Simulation summary

* Fe<sub>3</sub>Si<sub>2</sub>W (#123): r²SCAN (remark: without LO-TO splitting) highest zone-center phonon 471 cm-1